| compound | space group | theory | E_form [eV per atom] |
|---|---|---|---|
| H6 Hf1 Na2 O6 | R-3, rhombohedral | r2SCAN+rVV10 | -1.80 |